## Zn4In5Ga3S16 (R-3m)
DFT (r2SCAN) results
V/N: 20 Å³/atom